DFT results

4H polytype of SiC containing 10^20.5 Al dopant atoms/cm³ after growth at 2200 °C in a 10^−0.5 bar hydrogen ambient with anion share 1
functional: HSE06 with charged-cell correction
remark: hydrogen from H2 or its compound with the anion, whichever gives it the lower chemical potential
acceptor binding energy: 0.213 eV

crystal of GaN with magnesium doping of 10^18.2 per cm³, thermally annealed at 900 °C following 1400 °C growth at anion share 1 under hydrogen at 10^−1 bar
functional: HSE (33% exact exchange)
remark: hydrogen from H2 or its compound with the anion, whichever gives it the lower chemical potential
acceptor binding energy: 0.461 eV

ZnTe containing 10^19.42 P atoms/cm³, grown at 1000 °C and anion richness 0.4 (0 = anion-poor, 1 = anion-rich)
functional: HSE (33% exact exchange) with PBEsol spin-orbit shift
acceptor binding energy: 0.0447 eV

1000 °C-annealed AlN with a GaN content of 4% and magnesium doping of 10^15.5 cm⁻³ (growth conditions: 1100 °C, anion share 1, 10^0 bar hydrogen)
functional: VASP (PBEsol with hybrid band edges)
remark: hydrogen from H2 or its compound with the anion, whichever gives it the lower chemical potential
acceptor binding energy: 1.19 eV